{"formula": "*CH3CHCH → *CH3CCH + *H on CoSi2(111) (Si-terminated)", "xc": "harmonic transition-state theory on RPBE//rev-vdW-DF2", "log₁₀ of the forward rate constant k_f (s⁻¹) at 200 °C": 3.6, "log₁₀ of the forward rate constant k_f (s⁻¹) at 300 °C": 5.3, "log₁₀ of the forward rate constant k_f (s⁻¹) at 400 °C": 6.5, "log10 of the site-normalized backward rate constant in s⁻¹ at unit coverages, 300 °C": 4.4}
{"formula": "loss of the CH3C(O)CC(CH3)O ligand from adsorbed Ir(CH3C(O)CC(CH3)O)(CO)2, giving Ir(CO)2* + CH3C(O)CC(CH3)O*, on Ir(211)", "xc": "harmonic transition-state theory on optB88-vdW//rev-vdW-DF2", "remark": "the same calculation in rev-vdW-DF2 missed its lab check on barriers", "log₁₀ of the forward rate constant k_f (s⁻¹) at 200 °C": 8.8, "log₁₀ of the forward rate constant k_f (s⁻¹) at 300 °C": 9.5, "log₁₀ of the forward rate constant k_f (s⁻¹) at 400 °C": 9.9, "log10 of the site-normalized backward rate constant in s⁻¹ at unit coverages, 300 °C": 4.1}
{"formula": "elementary step CF3C(O)CC(CF)O* + * → CC(O)CC(CF3)O* + F* on θ-CuAl2(001) with Al termination", "xc": "harmonic transition-state theory on optB88-vdW//rev-vdW-DF2", "remark": "the same calculation in rev-vdW-DF2 missed its lab check on barriers; the surface itself rearranges", "log₁₀ of the forward rate constant k_f (s⁻¹) at 200 °C": 10.5, "log₁₀ of the forward rate constant k_f (s⁻¹) at 300 °C": 11.0, "log₁₀ of the forward rate constant k_f (s⁻¹) at 400 °C": 11.4, "log10 of the site-normalized backward rate constant in s⁻¹ at unit coverages, 300 °C": -6.4}
{"formula": "the reaction Al(CH3)3Br* + MoO2Br* → Al(CH3)2Br* + MoO2(CH3)Br* on Mo(321)", "xc": "harmonic transition-state theory on RPBE//rev-vdW-DF2", "remark": "the program warned about an electronic state; close to its periodic image, so may depend on the cell's size; the path may rise further; only an estimate, as no saddle converged; further bonds break past the saddle", "common logarithm of the rate constant of the forward reaction in s⁻¹ per site, at 200 °C and unit coverages": 8.3, "common logarithm of the rate constant of the forward reaction in s⁻¹ per site, at 300 °C and unit coverages": 9.0, "common logarithm of the rate constant of the forward reaction in s⁻¹ per site, at 400 °C and unit coverages": 9.5, "log10 of the site-normalized backward rate constant in s⁻¹ at unit coverages, 300 °C": 6.8}